With r2SCAN, we obtain for Zr3GeCN (P-3m1, no. 164) a first-neighbor distance r(Zr–C) of 2.26 angstrom, a first-neighbor distance r(Zr–N) of 2.30 angstrom and a first-neighbor distance r(Zr–Ge) of 2.86 angstrom.
With HSE06, we obtain for Ba2Cu2FeF11 (P32) a largest unsigned sphere-projected magnetic moment among iron sites of 4.08 μ_B, a largest unsigned sphere-projected magnetic moment among copper sites of 0.82 μ_B and a largest unsigned sphere-projected magnetic moment among fluorine sites of 0.11 μ_B.
With r2SCAN, we obtain for Ag2GeS3 (Cc) a bulk modulus B0 of 56 GPa.
With r²SCAN+U shifted to the HSE06 gap, we obtain for Sr5Mn5O13 (P4/m) a long-wavelength refractive index of 2.39, a high-frequency relative permittivity of 5.72, an index of refraction at 589 nm of 2.94, a long-wavelength birefringence of 0.256, a birefringence (λ = 589 nm) of 1.101 and a direct absorption edge (α = 1 μm⁻¹) of 2.03 eV.